Relaxed structures from a DFT study of interstitial Li at the P core of the perfect 60° dislocation in GaP (F-43m)

They can include metastable forms and reference structures, such as a clean host or a free molecule. Learned potentials proposed many of the starting structures, and made any amorphous part.

The defect in the dipole's cell (Ga288LiP288, net moment 1 μB), relaxed in r2SCAN:
577
Lattice="18.2202 -18.9769 -0.8794 21.7806 18.9769 0.4988 0 0 15.4207" pbc="T T T"
P 23.845 -0.409 -0.221
P 22.122 -3.562 0.003
Ga 17.624 -2.768 -0.013
Ga 24.339 -2.749 0.006
P 20.066 -6.72 0.146
Ga 22.284 -5.929 0.126
P 15.473 -3.607 0.07
P 19.853 -16.205 0.19
Ga 15.497 -15.42 0.243
Ga 22.136 -15.404 0.194
P 22.296 -13.034 0.219
Ga 24.567 -12.272 0.238
Ga 17.86 -12.249 0.245
P 17.903 -9.887 0.247
P 24.621 -9.876 0.214
Ga 20.118 -9.086 0.204
P 26.88 -6.641 0.19
Ga 15.635 -5.959 0.204
P 29.173 -3.286 0.167
P 15.647 -13.059 0.303
Ga 26.874 -9.06 0.255
Ga 29.136 -5.742 0.253
P 10.656 -0.668 0.294
Ga 13.521 -9.127 0.36
P 13.469 -6.795 0.362
Ga 11.19 -2.953 0.382
P 11.326 -9.902 0.482
Ga 31.637 -2.626 0.455
Ga 9.105 -6.143 0.59
P 38.902 -0.418 0.627
Ga 34.576 0.415 0.642
P 6.882 -6.785 0.696
P 9.097 -3.849 0.709
P 32.277 -0.314 0.667
Ga 4.977 -2.75 0.848
P 35.06 2.754 0.8
Ga 33.112 6.759 0.924
P 5.51 -0.426 1.043
Ga 1.173 0.427 1.01
Ga 30.893 3.8 0.968
P 30.889 6.101 1.028
Ga 7.84 0.312 1.08
P 8.484 2.635 1.112
Ga 28.665 9.875 1.128
P 28.731 3.024 1.164
Ga 10.907 3.333 1.241
P 10.88 5.783 1.215
Ga 26.493 6.816 1.219
P 13.133 9.089 1.233
P 26.456 9.14 1.228
P 24.335 5.948 1.316
Ga 13.128 6.667 1.286
P 19.875 9.08 1.333
Ga 15.392 9.88 1.303
Ga 22.091 9.885 1.311
P 22.146 12.248 1.336
P 15.453 12.269 1.305
Ga 17.725 13.036 1.348
Ga 24.359 13.069 1.301
P 15.624 2.731 1.414
Ga 17.845 3.548 1.442
Ga 24.471 3.594 1.376
P 17.696 5.917 1.363
Ga 19.916 6.714 1.361
P 17.923 15.403 1.403
P 24.532 15.427 1.376
Ga 20.206 16.216 1.416
P 13.878 -0.512 1.545
P 22.316 2.754 1.46
Ga 16.033 0.378 1.598
P 20.524 -0.42 1.681
P 27.159 -0.337 1.699
Ga 22.695 0.406 1.667
P 18.759 -3.571 1.936
Ga 20.948 -2.767 1.901
Ga 29.088 0.85 1.884
P 25.575 -3.506 1.977
Ga 14.353 -2.831 1.983
Ga 27.833 -2.64 2.022
Ga 18.782 -15.402 2.126
Ga 21.188 -12.241 2.148
P 21.241 -9.87 2.134
Ga 23.481 -9.084 2.132
P 16.744 -6.742 2.133
P 23.447 -6.704 2.069
Ga 18.935 -5.932 2.066
Ga 25.683 -5.886 2.094
P 16.54 -16.229 2.158
P 18.949 -13.039 2.166
Ga 14.59 -12.246 2.245
P 27.997 -9.909 2.199
Ga 16.805 -9.096 2.179
P 30.267 -6.61 2.21
P 14.61 -9.904 2.274
Ga 12.37 -6.039 2.306
Ga 32.559 -5.881 2.346
P 12.256 -3.715 2.294
Ga 10.224 -9.167 2.433
P 32.722 -3.498 2.391
P 10.201 -6.859 2.491
Ga 35.069 -2.751 2.456
Ga 5.841 -5.971 2.647
P 35.594 -0.419 2.561
Ga 37.869 0.403 2.562
Ga 31.356 0.668 2.633
P 5.93 -3.631 2.747
Ga 8.139 -2.974 2.678
Ga 34.087 3.63 2.748
P 34.169 5.963 2.83
P 2.208 -0.394 2.931
P 31.888 2.948 2.863
P 8.754 -0.706 3.01
Ga 4.491 0.418 2.97
P 5.008 2.756 2.997
Ga 7.354 3.484 3.039
Ga 29.796 6.83 2.98
P 29.771 9.142 3.033
Ga 27.654 3.774 3.108
P 7.463 5.878 3.051
P 27.596 6.087 3.133
Ga 9.746 6.638 3.124
Ga 12.009 9.935 3.141
P 12.171 2.62 3.199
P 14.304 5.892 3.234
Ga 23.232 6.736 3.247
P 16.52 9.081 3.239
P 23.184 9.092 3.231
Ga 25.375 9.917 3.17
P 25.41 12.258 3.213
Ga 12.613 0.254 3.347
P 25.575 2.802 3.31
Ga 14.412 3.504 3.302
P 21.038 5.923 3.294
Ga 16.546 6.701 3.277
Ga 18.762 9.87 3.26
P 18.826 12.239 3.274
Ga 21.065 13.044 3.273
P 21.263 15.407 3.334
Ga 23.507 16.243 3.319
P 19.002 2.751 3.394
Ga 21.193 3.561 3.372
P 17.193 -0.424 3.573
P 23.845 -0.408 3.634
Ga 19.371 0.396 3.571
Ga 25.988 0.471 3.581
Ga 17.622 -2.767 3.842
P 15.472 -3.608 3.93
P 22.121 -3.562 3.858
Ga 24.338 -2.749 3.861
P 19.853 -16.205 4.046
Ga 22.137 -15.406 4.047
P 20.066 -6.72 4.001
P 26.88 -6.642 4.045
Ga 22.284 -5.929 3.982
P 29.173 -3.286 4.022
Ga 15.497 -15.42 4.098
P 22.297 -13.034 4.074
Ga 24.567 -12.27 4.092
Ga 17.86 -12.249 4.101
P 17.903 -9.887 4.102
P 24.621 -9.875 4.069
Ga 20.118 -9.086 4.06
Ga 26.875 -9.062 4.108
Ga 15.634 -5.958 4.061
Ga 29.135 -5.743 4.107
P 10.655 -0.661 4.127
P 15.647 -13.059 4.158
Ga 13.521 -9.125 4.215
P 13.468 -6.794 4.217
Ga 11.183 -2.93 4.243
P 11.326 -9.902 4.338
Ga 31.637 -2.626 4.31
Ga 9.104 -6.138 4.444
P 38.903 -0.418 4.482
P 32.277 -0.314 4.522
Ga 34.575 0.415 4.497
P 6.882 -6.785 4.55
P 9.097 -3.848 4.561
Ga 4.979 -2.748 4.699
P 35.06 2.754 4.655
Ga 30.893 3.8 4.823
Ga 33.112 6.759 4.779
P 5.518 -0.427 4.894
Ga 7.857 0.304 4.907
Ga 1.174 0.426 4.863
P 30.889 6.1 4.883
P 8.487 2.634 4.964
P 28.731 3.023 5.02
Ga 28.665 9.876 4.983
Ga 10.906 3.331 5.087
P 10.88 5.783 5.068
Ga 13.127 6.668 5.139
Ga 26.493 6.817 5.074
P 13.133 9.09 5.088
P 26.456 9.14 5.083
Ga 24.471 3.594 5.231
P 17.696 5.917 5.217
P 24.335 5.948 5.171
Ga 19.915 6.714 5.216
P 19.875 9.08 5.187
Ga 15.391 9.881 5.158
Ga 22.092 9.885 5.166
P 22.146 12.248 5.191
P 15.453 12.27 5.16
Ga 17.725 13.037 5.203
Ga 24.36 13.07 5.155
P 24.533 15.427 5.23
P 15.623 2.733 5.266
P 22.316 2.754 5.314
Ga 17.842 3.547 5.297
P 17.923 15.404 5.258
Ga 20.206 16.216 5.27
P 13.862 -0.507 5.363
P 20.525 -0.42 5.536
Ga 16.014 0.376 5.452
Ga 22.695 0.406 5.522
P 27.159 -0.337 5.555
Ga 29.088 0.85 5.741
P 18.758 -3.571 5.791
P 25.575 -3.506 5.832
Ga 14.346 -2.811 5.835
Ga 20.947 -2.767 5.756
P 23.447 -6.705 5.925
Ga 18.934 -5.931 5.921
Ga 25.683 -5.886 5.948
Ga 27.833 -2.64 5.876
P 16.541 -16.229 6.013
Ga 18.783 -15.403 5.981
P 18.95 -13.039 6.021
Ga 21.188 -12.241 6.002
P 21.241 -9.871 5.99
Ga 16.804 -9.095 6.035
Ga 23.481 -9.085 5.988
P 16.744 -6.741 5.989
Ga 14.589 -12.245 6.1
P 14.61 -9.903 6.129
P 27.997 -9.908 6.053
P 30.267 -6.609 6.065
P 12.257 -3.714 6.146
Ga 12.37 -6.035 6.161
Ga 32.559 -5.88 6.201
P 32.722 -3.498 6.246
Ga 10.224 -9.166 6.287
P 10.201 -6.858 6.344
Ga 35.069 -2.751 6.31
P 35.594 -0.419 6.416
Ga 37.87 0.403 6.417
Ga 5.841 -5.97 6.501
Ga 8.141 -2.973 6.526
Ga 31.356 0.668 6.489
P 5.931 -3.63 6.6
Ga 34.086 3.63 6.604
P 31.888 2.948 6.718
P 34.169 5.963 6.686
P 2.209 -0.394 6.785
Ga 4.494 0.417 6.816
Ga 29.796 6.83 6.835
P 8.762 -0.706 6.851
P 5.009 2.755 6.851
Ga 7.356 3.483 6.882
P 7.464 5.878 6.905
P 29.771 9.142 6.888
P 12.172 2.618 7.049
Ga 27.654 3.774 6.963
P 27.596 6.087 6.988
Ga 9.747 6.64 6.972
Ga 12.009 9.937 6.994
Ga 25.376 9.917 7.024
P 14.304 5.893 7.088
P 21.039 5.923 7.148
Ga 16.546 6.701 7.131
Ga 23.232 6.736 7.102
P 16.521 9.082 7.094
P 23.184 9.093 7.086
Ga 18.762 9.87 7.114
P 18.826 12.24 7.129
P 25.41 12.258 7.067
Ga 21.066 13.044 7.127
Ga 12.612 0.248 7.175
P 19.004 2.751 7.247
P 25.575 2.802 7.165
Ga 14.411 3.504 7.152
Ga 21.194 3.562 7.227
P 21.263 15.408 7.188
Ga 23.507 16.243 7.172
P 17.194 -0.424 7.421
Ga 19.371 0.397 7.425
Ga 25.988 0.471 7.437
P 23.845 -0.409 7.489
P 22.121 -3.562 7.713
Ga 17.62 -2.766 7.697
Ga 24.339 -2.749 7.716
Ga 22.284 -5.929 7.836
P 15.469 -3.604 7.781
P 19.855 -16.205 7.901
Ga 22.139 -15.406 7.9
P 22.297 -13.035 7.929
Ga 24.568 -12.275 7.947
P 24.622 -9.878 7.926
Ga 20.118 -9.086 7.915
P 20.066 -6.72 7.856
P 26.88 -6.64 7.899
Ga 15.633 -5.954 7.915
P 29.173 -3.285 7.877
Ga 15.497 -15.42 7.953
P 15.647 -13.059 8.013
Ga 17.86 -12.249 7.956
P 17.903 -9.887 7.957
Ga 26.873 -9.06 7.96
Ga 29.136 -5.742 7.962
P 10.656 -0.658 7.98
Ga 13.521 -9.124 8.071
P 13.468 -6.792 8.072
Ga 11.185 -2.927 8.092
P 11.326 -9.902 8.192
Ga 31.637 -2.625 8.165
Ga 9.104 -6.14 8.297
P 38.903 -0.418 8.336
P 6.882 -6.786 8.404
P 9.099 -3.849 8.41
P 32.277 -0.314 8.377
Ga 34.576 0.415 8.352
Ga 4.978 -2.75 8.549
P 35.06 2.754 8.511
Ga 33.112 6.759 8.634
P 5.518 -0.428 8.745
Ga 7.856 0.305 8.74
Ga 1.174 0.426 8.715
Ga 30.893 3.8 8.678
P 30.889 6.1 8.738
P 8.491 2.631 8.811
Ga 28.665 9.875 8.838
P 28.731 3.023 8.875
Ga 10.907 3.335 8.928
P 10.881 5.785 8.919
Ga 26.492 6.816 8.929
P 13.134 9.092 8.942
P 26.456 9.14 8.938
P 24.335 5.948 9.027
Ga 13.129 6.671 8.99
P 19.876 9.081 9.042
Ga 15.392 9.882 9.012
Ga 22.092 9.886 9.02
P 22.146 12.248 9.046
P 15.454 12.271 9.015
Ga 24.36 13.069 9.009
P 15.629 2.732 9.116
Ga 24.471 3.594 9.086
P 17.698 5.918 9.071
Ga 19.917 6.714 9.07
Ga 17.725 13.037 9.058
P 17.923 15.404 9.113
P 24.532 15.426 9.085
Ga 20.206 16.216 9.125
P 13.872 -0.507 9.204
P 22.316 2.754 9.17
Ga 17.847 3.548 9.15
Ga 16.023 0.375 9.302
P 20.524 -0.42 9.391
P 27.159 -0.337 9.41
Ga 22.695 0.406 9.378
P 18.759 -3.571 9.645
Ga 20.948 -2.767 9.611
Ga 29.088 0.85 9.596
P 25.575 -3.506 9.687
Ga 14.35 -2.81 9.69
Ga 27.833 -2.64 9.732
Ga 18.783 -15.403 9.835
P 21.241 -9.871 9.845
Ga 23.481 -9.084 9.842
P 16.744 -6.742 9.842
P 23.447 -6.704 9.78
Ga 18.935 -5.932 9.775
Ga 25.683 -5.887 9.804
P 16.541 -16.229 9.868
P 18.95 -13.039 9.876
Ga 21.188 -12.241 9.857
P 27.996 -9.903 9.907
Ga 16.804 -9.096 9.889
P 30.268 -6.608 9.92
Ga 14.589 -12.246 9.955
P 14.61 -9.903 9.983
Ga 12.37 -6.035 10.016
P 12.257 -3.71 10
Ga 10.224 -9.166 10.142
Ga 32.56 -5.88 10.056
P 32.723 -3.498 10.101
P 10.201 -6.858 10.198
Ga 35.069 -2.751 10.166
P 35.595 -0.419 10.271
Ga 37.87 0.403 10.272
Ga 31.356 0.668 10.344
Ga 5.841 -5.973 10.355
Ga 8.141 -2.985 10.371
P 5.929 -3.632 10.452
Ga 34.086 3.63 10.459
P 34.169 5.963 10.541
P 2.206 -0.395 10.639
P 31.887 2.948 10.573
P 8.737 -0.707 10.7
Ga 4.487 0.419 10.659
P 5.011 2.754 10.707
Ga 7.362 3.47 10.727
Ga 29.796 6.831 10.69
P 29.771 9.142 10.743
Ga 27.654 3.774 10.818
P 7.465 5.869 10.764
P 27.596 6.087 10.843
Ga 9.741 6.65 10.812
Ga 12.01 9.938 10.848
P 12.185 2.634 10.895
P 14.309 5.897 10.941
P 16.522 9.083 10.949
P 23.184 9.092 10.942
Ga 25.375 9.916 10.879
P 25.409 12.258 10.922
Ga 12.648 0.265 11.016
P 25.575 2.802 11.02
Ga 14.431 3.511 11.003
P 21.038 5.923 11.004
Ga 16.552 6.704 10.985
Ga 23.232 6.736 10.957
Ga 18.764 9.871 10.969
P 18.826 12.24 10.984
Ga 21.066 13.044 10.982
P 21.262 15.407 11.043
Ga 23.506 16.242 11.025
P 19.004 2.75 11.102
Ga 21.195 3.561 11.082
P 17.195 -0.426 11.276
P 23.845 -0.409 11.344
Ga 19.372 0.396 11.28
Ga 25.988 0.471 11.292
P 15.473 -3.608 11.632
P 22.121 -3.562 11.568
Ga 17.624 -2.768 11.551
Ga 24.339 -2.749 11.572
P 20.066 -6.72 11.711
Ga 22.284 -5.929 11.692
P 29.173 -3.286 11.733
P 10.674 -0.677 11.749
P 19.854 -16.205 11.755
Ga 15.497 -15.42 11.808
Ga 22.137 -15.405 11.756
P 22.297 -13.034 11.784
Ga 24.567 -12.272 11.802
Ga 17.86 -12.249 11.811
P 17.903 -9.887 11.812
P 24.621 -9.877 11.78
Ga 20.118 -9.086 11.77
Ga 26.873 -9.061 11.818
P 26.88 -6.642 11.755
Ga 15.635 -5.958 11.769
Ga 29.136 -5.743 11.818
P 15.647 -13.059 11.868
Ga 13.521 -9.126 11.925
P 13.469 -6.794 11.926
P 11.326 -9.902 12.048
Ga 11.189 -2.952 11.954
Ga 31.637 -2.626 12.021
Ga 9.105 -6.145 12.151
P 38.904 -0.417 12.192
P 32.277 -0.314 12.232
Ga 34.576 0.415 12.207
P 6.881 -6.785 12.26
P 9.095 -3.851 12.262
Ga 4.973 -2.764 12.405
P 35.06 2.754 12.366
Ga 30.893 3.8 12.534
Ga 33.112 6.759 12.49
P 5.479 -0.432 12.606
Ga 7.784 0.261 12.594
Ga 1.175 0.427 12.572
P 30.889 6.101 12.593
P 8.493 2.616 12.68
P 28.731 3.023 12.73
Ga 28.665 9.875 12.693
Ga 10.968 3.448 12.763
P 10.884 5.839 12.777
Ga 13.15 6.685 12.848
Ga 26.493 6.816 12.785
P 13.137 9.1 12.798
P 26.456 9.14 12.793
Ga 24.472 3.594 12.942
P 17.696 5.916 12.927
P 24.335 5.948 12.882
Ga 19.916 6.713 12.926
P 19.874 9.079 12.898
Ga 15.396 9.885 12.868
Ga 22.091 9.884 12.876
P 22.145 12.247 12.902
P 15.455 12.273 12.87
Ga 17.727 13.038 12.914
Ga 24.358 13.066 12.865
P 24.527 15.424 12.94
P 15.63 2.727 12.97
P 22.316 2.754 13.025
Ga 17.849 3.547 13.007
P 17.924 15.405 12.969
Ga 20.207 16.217 12.981
P 13.865 -0.511 13.071
P 20.524 -0.42 13.246
Ga 16.023 0.369 13.157
Ga 22.695 0.406 13.233
P 27.159 -0.337 13.265
P 18.759 -3.571 13.501
P 25.575 -3.506 13.542
Ga 14.359 -2.817 13.542
Ga 20.948 -2.767 13.467
Ga 29.088 0.85 13.451
P 23.447 -6.704 13.635
Ga 18.935 -5.932 13.631
Ga 27.833 -2.64 13.587
Li 10.377 0.875 13.632
P 16.541 -16.229 13.723
Ga 18.783 -15.403 13.691
P 18.95 -13.039 13.731
Ga 21.188 -12.241 13.712
P 21.241 -9.871 13.7
Ga 16.805 -9.096 13.745
Ga 23.481 -9.084 13.698
P 16.745 -6.742 13.697
Ga 25.684 -5.887 13.66
Ga 14.59 -12.246 13.81
P 14.61 -9.904 13.839
P 27.996 -9.904 13.766
P 30.268 -6.609 13.776
Ga 12.371 -6.042 13.871
Ga 32.56 -5.88 13.912
P 12.265 -3.716 13.857
Ga 10.224 -9.167 13.998
P 32.723 -3.498 13.956
Ga 35.069 -2.751 14.021
P 10.201 -6.858 14.054
P 35.595 -0.419 14.126
Ga 37.87 0.403 14.127
Ga 5.839 -5.978 14.212
Ga 8.136 -3.017 14.232
Ga 31.356 0.667 14.199
P 5.921 -3.636 14.312
Ga 34.086 3.63 14.314
P 31.888 2.948 14.428
P 34.169 5.963 14.396
P 2.205 -0.393 14.497
Ga 4.484 0.424 14.542
Ga 29.796 6.831 14.546
P 8.714 -0.735 14.604
P 5.007 2.758 14.562
Ga 7.355 3.478 14.601
P 7.463 5.875 14.615
P 29.771 9.142 14.599
Ga 27.654 3.775 14.673
P 27.596 6.087 14.698
Ga 9.739 6.647 14.702
Ga 12.01 9.937 14.708
Ga 25.375 9.915 14.735
P 12.168 2.61 14.763
P 14.303 5.887 14.801
Ga 16.548 6.698 14.842
Ga 23.232 6.735 14.812
P 16.52 9.079 14.805
P 23.183 9.092 14.797
Ga 18.762 9.868 14.825
P 18.825 12.238 14.839
P 25.407 12.256 14.778
Ga 21.065 13.043 14.838
P 25.575 2.802 14.875
Ga 14.434 3.498 14.858
Ga 21.195 3.561 14.938
P 21.038 5.923 14.859
P 21.262 15.407 14.899
Ga 23.506 16.242 14.885
Ga 12.706 0.2 14.96
P 19.004 2.75 14.959
P 17.193 -0.426 15.133
Ga 19.372 0.396 15.135
Ga 25.988 0.471 15.147
